r2SCAN+U run on LaCuNb2O7Cl (Pbam) finished: magnetic moment = 0.08 μ_B/atom
r2SCAN run on Tl3NpF7 (Cm) finished: magnetic moment = 0.00 μ_B/atom
r2SCAN+rVV10 run on (H3O)UO2(HSeO3)(SeO4) (P21/c) finished: average Bader volume of U = 14.6 Å3, average Bader volume of H = 1.6 Å3, average Bader volume of Se = 12.8 Å3, average Bader volume of O = 16.2 Å3
r2SCAN run on Zr8C4N3 (C2/m) finished: width of the photon-energy range with hyperbolic dispersion = 0.00 eV, average interband ε₂ between 800 and 2500 nm = 27
r2SCAN run on Np2Be4AlSi3 (P-4m2) finished: electronic density of states at the Fermi level N(EF) = 0.29 per eV per atom
r2SCAN run on VCo4Pt (P6/mmm) finished: σ_abs/V for a small spherical nanoparticle in water at λ = 400–700 nm = 9.7 μm²/μm³, σ_abs/V for a small spherical nanoparticle in water at λ = 700–1350 nm = 3.8 μm²/μm³
r2SCAN run on SrCa2Al2Ge2 (Immm) finished: σ_abs/V for a small spherical nanoparticle in water at λ = 400–700 nm = 12 μm²/μm³, σ_abs/V for a small spherical nanoparticle in water at λ = 700–1350 nm = 4.6 μm²/μm³
r2SCAN shifted to the HSE06 gap run on Na2BeGeO4 (P21/c) finished: refractive index in the long-wavelength limit = 1.62, electronic part of the relative permittivity (εel) = 2.63, index of refraction at 589 nm = 1.64, optical anisotropy Δn in the long-wavelength limit = 0.012, birefringence at 589 nm = 0.012, Abbe value = 55